DFT results

Q: What does r²SCAN and HSE06 give for GdCuO2 (R-3m)?
A: The static dielectric constant κ is 10.9.

Task: estimate the r2SCAN meta-GGA result for MoO3 (molybdenum trioxide) (Pnma) (remark: has imaginary modes).
Answer: static dielectric constant κ 50.2
Experiment gives it a static permittivity of 17 (at 1 kHz).

Q: What does r2SCAN meta-GGA give for KH4C2PO6 (P21)?
A: The static dielectric constant κ is 4.9.

Task: estimate the r²SCAN and r²SCAN+rVV10 result for Mg3AsP (P21/m).
Answer: static dielectric constant κ 10.9

Q: What does r²SCAN and r²SCAN+rVV10 give for K2TeI6 (potassium hexaiodotellurate) (P21/c)?
A: The static dielectric constant κ is 8.6.

Task: estimate the r2SCAN meta-GGA result for Zn2VO3(PO4) (Cm).
Answer: static dielectric constant κ 15.0

Task: estimate the r2SCAN meta-GGA result for Na2C2O4 (sodium oxalate) (P21/c).
Answer: static dielectric constant κ 5.2

Task: estimate the r2SCAN meta-GGA result for KSn4(PO4)3 (R3c).
Answer: static dielectric constant κ 6.8